Calculated properties

r2SCAN+rVV10 gives Y3CuTe2 [C2/m] a V/N of 27 Å³/atom.
r2SCAN predicts that Sc2MgZr [R3m] has a V/N of 24 Å³/atom.
r2SCAN predicts that YRh2Al10 [Cmcm] has a V/N of 16 Å³/atom.
r2SCAN+rVV10 gives RbK2NaBr4 [Cmcm] a V/N of 36 Å³/atom.